When ZrPtSe2Te2 (Cm) is calculated with HSE06+D3(BJ), the theoretical band gap is 0.00 eV.

When Se replacing P (site 2 of 2) in La₄P₃F (Cmmm) (1 in every 12 substituted) is calculated with GAM (remark: doubtful: the cells may differ in a second way, such as a distortion that only some of them made, so their differences needn't come from the stated change), the density of states within about 0.4 eV of the Fermi level is 0.948 states/eV per atom.

When Ta6TiC7 (R-3m) is calculated with r2SCAN-L (remark: doubtful: it includes the strain energy of another functional's geometry), the formation energy is -0.74 eV per atom.

We ran optB88-vdW on the (1 0 1) face of Sc₃Ru₂Au (P4/mmm) (12.3 Å thick) and found that its work function is 3.68 eV.